compound; space group; system; theory; lattice thermal conductivity along the a axis within a single 100 nm grain [W/(m K)]; intragranular κ_lat along the b axis (grain size 100 nm) [W/(m K)]; lattice contribution to the thermal conductivity along c within one grain of size 100 nm [W/(m K)]
CsGdHgSe3; Cmcm; at 300 K; r2SCAN+rVV10; 1.1; 0.37; 0.91
scheelite SmVO4; -; at a temperature of 600 K; r2SCAN; 3.1; 3.1; 2.5
SrSc2Si3O10; P2_1/m; at a temperature of 300 K; r2SCAN; 4.1; 3.4; 3.9
Cd2BeO3; Cmc2_1; at a temperature of 300 K; r2SCAN; 2.8; 3.1; 4.3
AgPtRhO4; Imma; at a temperature of 300 K; r2SCAN; 5.0; 5.1; 4.3
CaSnF6; R-3; at 300 K; r2SCAN; 1.2; 1.2; 1.4
LaAlO3; Imma; at a temperature of 300 K; r2SCAN; 9.2; 8.1; 8.6
KNdW2O8; C2/m; at a temperature of 300 K; r2SCAN; 2.2; 1.9; 2.1
Ag2MnGeS4; I-4; at 300 K; r2SCAN; 0.61; 0.61; 0.52
CaHgO2; R-3m; at a temperature of 300 K; r2SCAN; 9.5; 9.5; 12
Sr2MnSi2O7; P-421m; at 300 K; r2SCAN+U; 1.4; 1.4; 1.2
CaFeF5; P2_1/c; at a temperature of 300 K; r2SCAN+U; 1.5; 1.6; 1.7
CuAlF6; R-3; at a temperature of 300 K; r2SCAN; 9.7; 9.7; 13
Ca2SnSe3; P-3m1; at a temperature of 300 K; r2SCAN+rVV10; 1.6; 1.6; 1.4
CdPt3O6; Cmmm; at a temperature of 300 K; r2SCAN; 15; 14; 24
ordered Ba0.25Sr0.75S; Cmmm; at a temperature of 300 K; r2SCAN+rVV10; 3.7; 3.3; 4.2
CaYAgSe3; P2_1/m; at a temperature of 300 K; r2SCAN; 0.84; 1.3; 0.69
Ba3Al4O9; P-1; at a temperature of 300 K; r2SCAN; 1.6; 1.9; 2.1
Y3MnO6; Cmc2_1; at a temperature of 600 K; r2SCAN+U; 1.7; 1.6; 2.2
SbSBr; Pnma; at a temperature of 300 K; r2SCAN+rVV10; 0.43; 2.5; 0.51
Li4WO5; P-1; at a temperature of 300 K; r2SCAN; 2.3; 1.7; 2.0
SrTaF7; P2_1/m; at a temperature of 300 K; r2SCAN; 1.0; 1.0; 1.1
Zr(AsO4)F; C2/m; at a temperature of 600 K; r2SCAN; 2.5; 2.1; 2.1
Cu2OCl2; Fddd; at a temperature of 600 K; r2SCAN; 1.7; 2.3; 1.1